DFT results

bare W(110) versus amorphous Si3N4 with 4.3 NH2 and 4.3 NH per nm², initial uptake of tetrakis(dimethylamido)hafnium after the inhibitor acetylacetone (enol) (100 Pa; a layer with a one-molecule gap in each cell wherever it stays), precursor at 10 Pa
functional: transition-state theory on optB88-vdW//r2SCAN+rVV10 (no better than guessing on published processes)
remark: r2SCAN+rVV10 missed its lab check on sticking probabilities; first steps on ideal surfaces, not a film's selectivity; one patch of a glass that a learned potential made; the slab has a lower form; this approach missed its lab check on selectivity; uptake on W(110) is rough
decadic logarithm of the uptake rate ratio r(W(110))/r(Si3N4) at 150 °C: 19.1
decadic logarithm of the uptake rate ratio r(W(110))/r(Si3N4) at 250 °C: 15.4
decadic logarithm of the uptake rate ratio r(W(110))/r(Si3N4) at 350 °C: 13.0

reaction SiF* + H* → HF* + Si* on Si-terminated C49-TiSi2(021) (axes a < c < b)
functional: rev-vdW-DF2
remark: not checked against measurements
Δ_rE for separately adsorbed species: 1.73 eV